HSE06 predicts that LaZrTaO₆ [P3̄1c, no. 163] has a calculated lowest direct band-gap energy E_dir of 5.922 eV.
MS2 predicts that ordered Sn₀.₁₂₅Si₀.₈₇₅ [Amm2, no. 38] (using the GeSi₇ cell parameters) has a calculated lowest direct band-gap energy E_dir of 0.537 eV.
revTPSS predicts that CsAg2RhCl6 [R-3] has a calculated lowest direct band-gap energy E_dir of 1.718 eV.
evGW@r2SCAN predicts that AgCu₂PS₄ [Pmn2₁, no. 31] (+2.4% [010] uniaxial strain) has a calculated lowest direct band-gap energy E_dir of 2.243 eV.
HSE06+D3(BJ) predicts that ordered In₀.₅Ga₀.₅S₀.₂₅Te₀.₇₅ [P3m1, no. 156] ((0001) plane strained biaxially by +3%, remaining dimensions unchanged) has a calculated lowest direct band-gap energy E_dir of 0.619 eV, an elastic strain energy of 14.67 meV/atom and an average in-plane stress (σ_xx + σ_yy)/2 (tensile > 0) of 2.651 GPa.
evGW@r2SCAN predicts that Mg2Hg2Se3Te [P3m1] (-1% biaxial strain in the (0001) plane) has a calculated lowest direct band-gap energy E_dir of 0.876 eV.
PBEsol predicts that NaLiCuPS₄ [I4̄, no. 82] ((001) plane strained biaxially by +1.6%, remaining dimensions unchanged) has a calculated lowest direct band-gap energy E_dir of 2.025 eV.
HSE06 predicts that BaGeAs₂O₈ [C2/m, no. 12] (ε_biax = -0.5% in the (001) plane) has a calculated lowest direct band-gap energy E_dir of 5.272 eV, an elastic strain energy of 0.431 meV/atom and an average in-plane stress (σ_xx + σ_yy)/2 (tensile > 0) of -0.975 GPa.